## dissociation of adsorbed CH3CH2I into CH2CH2I* and H* on Ru(0001) bearing 1.3 2,4-dimethylpentadienyl per nm², 1.59 nm² cell, dmpd: 2,4-dimethylpentadienyl
rev-vdW-DF2 results
remark: the saddle is mainly another motion than the bond's breaking; a reactant or product has no intact minimum; further bonds break past the saddle
C-H separation at the saddle point for the dissociating bond: 1.16 Å
magnitude of the imaginary vibrational wavenumber at the saddle point, slab kept rigid: 81 cm⁻¹
net Bader charge on the adsorbate in the activated complex: -0.09 e
zero-point energy correction to the forward activation energy: -0.07 eV